Compound & Space group & Functional & Result \\
\hline
tetragonal Sr2Pd3PtSb4 & P-4m2 & r2SCAN meta-GGA & interband ε2 (3 eV) 6.6; interband ε2 (5 eV) 7.6 \\
trigonal Sc4Sn2CN & P-3m1 & r2SCAN meta-GGA & interband ε2 (0.5 eV) 33; interband ε2 (0.75 eV) 28; interband ε2 (1 eV) 21; interband ε2 (1.25 eV) 19; interband ε2 (1.5 eV) 18; interband ε2 (2 eV) 17 \\
monoclinic MgAl6O10 & Cm & r2SCAN meta-GGA & electrons per atom (filled shells, Al 3p) 0.7; band centre from the valence band top (filled shells, Al 3p) -5.58 eV; electrons per atom (filled shells, O 2p) 5.2; band centre from the valence band top (filled shells, O 2p) -4.49 eV \\
ScZrN & P3m1 & r2SCAN meta-GGA & reflectance (450 nm) 37 %; reflectance (550 nm) 44 %; reflectance (633 nm) 46 %; reflectance (650 nm) 46 % \\